At the DFT (r2SCAN) level, RbHSO4 (P21/c) shows a nearest neighbours (H–O) of 1.01 Å, a nearest neighbours (S–O) of 1.45 Å and a nearest neighbours (Rb–O) of 2.91 Å. At the DFT (r2SCAN) level, SrPd (P6<sub>3</sub>/mmc) shows a nearest neighbours (Pd–Pd) of 2.75 Å and a nearest neighbours (Sr–Pd) of 3.12 Å. At the DFT (r2SCAN) level, Ti3Fe2Al3 (P-62m) shows a nearest neighbours (Ti–Fe) of 2.53 Å and a nearest neighbours (Fe–Al) of 2.65 Å. According to DFT (r2SCAN), Ac2MnNpO8 (P-1) has a nearest neighbours (Mn–O) of 1.86 Å, a nearest neighbours (Np–O) of 1.90 Å and a nearest neighbours (Ac–O) of 2.42 Å. According to r2SCAN+rVV10, Na<sub>3</sub>CdIn<sub>3</sub>Cl<sub>8</sub> (R-3m) has a nearest neighbours (Cd–Cl) of 2.65 Å, a nearest neighbours (Na–Cl) of 2.77 Å and a nearest neighbours (In–Cl) of 3.16 Å. At the DFT (r2SCAN) level, Cs2AsOF5 (I4mm) shows a nearest neighbours (As–O) of 1.66 Å, a nearest neighbours (As–F) of 1.81 Å and a nearest neighbours (Cs–O) of 3.17 Å. At the DFT (r2SCAN) level, SrAuAl (P4/nmm) shows a nearest neighbours (Au–Al) of 2.63 Å and a nearest neighbours (Sr–Au) of 3.35 Å. According to r2SCAN+rVV10, La5PdSe4 (I4/mmm) has a nearest neighbours (La–Se) of 3.02 Å and a nearest neighbours (La–Pd) of 3.03 Å. At the DFT (r2SCAN) level, Hf<sub>2</sub>AlN (R-3m) shows a nearest neighbours (Hf–N) of 2.24 Å and a nearest neighbours (Hf–Al) of 2.95 Å. According to r2SCAN+rVV10, Tl3Ba2UTe6 (C2/m) has a nearest neighbours (U–Te) of 3.00 Å, a nearest neighbours (Tl–Te) of 3.36 Å and a nearest neighbours (Ba–Te) of 3.44 Å. According to DFT (r2SCAN), Cr<sub>3</sub>NiIr<sub>4</sub> (I4/mmm) has a nearest neighbours (Cr–Ir) of 2.62 Å and a nearest neighbours (Ni–Ir) of 2.62 Å. According to DFT (r2SCAN), Sr2CaPd7B2 (R-3m) has a nearest neighbours (Pd–B) of 2.15 Å, a nearest neighbours (Pd–Pd) of 2.76 Å, a nearest neighbours (Ca–Pd) of 3.13 Å and a nearest neighbours (Sr–Pd) of 3.25 Å. According to r2SCAN+rVV10, CeUH<sub>2</sub>I<sub>4</sub> (P-6m2) has a nearest neighbours (Ce–H) of 2.39 Å, a nearest neighbours (U–H) of 2.39 Å, a nearest neighbours (U–I) of 3.22 Å and a nearest neighbours (Ce–I) of 3.23 Å. At the DFT (r2SCAN) level, IrZn<sub>3</sub> (I4/mmm) shows a nearest neighbours (Ir–Zn) of 2.65 Å and a nearest neighbours (Zn–Zn) of 2.66 Å. According to DFT (r2SCAN), Mg<sub>2</sub>Rh<sub>5</sub>GeB<sub>2</sub> (P4/mbm) has a nearest neighbours (Rh–B) of 2.15 Å, a nearest neighbours (Rh–Ge) of 2.56 Å and a nearest neighbours (Mg–B) of 2.65 Å. According to r2SCAN+rVV10, Rb2LiBP2 (C2/m) has a nearest neighbours (B–P) of 1.77 Å, a nearest neighbours (Li–P) of 2.64 Å and a nearest neighbours (Rb–B) of 3.16 Å.